First-principles data

* RhCu [P-6m2], (11-20) surface, 5.3 Å film: DFT-LDA (remark: doubtful) workfunction 4.91 eV